First-principles data

Compound; Symmetry; Case; Theory; Remark; Result
Al8Mo3; #12; point defect C_i, lattice parameter β = 101 deg; PBEsol + defect scattering theory; "not checked against measurements; only the initial slope, as a whole at.% may add far less; may not be converged with the cell's size"; residual resistivity in the dilute limit (averaged over directions) 3560 μΩ cm per at.%
Al3Sc; Pm-3m; In on Al's site; LAK + defect scattering theory; not checked against measurements; residual resistivity in the dilute limit 0.662 μΩ cm per at.%